* PtS (P42/m), B substituting for Pt (site 1 of 3), 1 in 16: r2SCAN total spin moment per cell 1 μB, largest atomic spin magnetic moment 0.401 μB
* CoPt6Sn (P4/mmm), neutral Pt-on-Co antisite, 32-atom cell: PBEsol (remark: doubtful) total spin moment per cell 2.744 μB